Simulation summary

DFT (PBEsol) predicts that a (110)-oriented CdMgSSe surface (space group P4/mmm, No. 123) (8.2 Å film) has a surface energy of 0.35 J/m².
r2SCAN+rVV10 predicts that Au substituting for Pb in zero-dimensional perovskite Br₆Cs₄Pb (1 in 4) has a net spin moment of the cell of 1 μB and a largest spin moment on one atom of 0.399 μB.
DFT (PBEsol) gives Ag₄AsIn₂SbSe₈ (space group Cm, No. 8) a formation energy of -0.17 eV per atom.
r2SCAN meta-GGA predicts that a neutral H interstitial in CoPd6Zn (space group P4/mmm) (32-atom cell) has a largest shift of a host atom of 0.025 Å.
TM gives Ga substituting for In (site 7 of 7) in In7P2As4Sb (space group Cm) (1 in 21) (remark: doubtful: it includes the strain energy of another functional's geometry) a substitution energy of -0.16 eV.
HSE06 hybrid DFT predicts that the (010) surface of AgMnO2 (space group C2/m) (8.6 Å film) (remark: not the ground state) has a largest spin moment on one atom of 3.591 μB.
BEEF-vdW gives As substituting for O in cubic O₃Y₂ (space group Ia3̄, No. 206) (1 in 24) a net spin moment of the cell of 0.999 μB and a largest spin moment on one atom of 0.251 μB.
DFT (PBEsol) gives In2CS (space group P-4m2) an elastic constant C44 of 42.48 GPa, a Poisson's ratio (Hill average) of 0.311, a longitudinal speed of sound in a polycrystal of 4.934 km/s, a transverse speed of sound in a polycrystal of 2.582 km/s and an elastic Debye temperature of 314.5 K.
r2SCAN meta-GGA predicts that a neutral vacant Mo site in MoSi (space group P4/nmm, No. 129) (32-atom cell) has a mean outward shift of the defect site's first shell of neighbours of -0.034 Å and a largest shift of a host atom of 0.128 Å.
optPBE-vdW gives MgCd3HgO5 (space group Cm) (remark: doubtful: the cell and its end members may not have kept one structure) an energy of mixing from MgCd4O5 and MgHg4O5 in the I4/m structure of 8.042 meV/atom.
GW (G0W0 from r2SCAN) predicts that Y2ScAlO6 (space group C2/m) has a calculated widest gap near the Fermi level of 6.169 eV and a calculated gap between filled and empty levels of 6.169 eV.
MACE-MPA-0 (machine-learned potential) predicts that Sc4Ag2ZnGa (space group R-3m) has a formation energy of -0.39 eV per atom.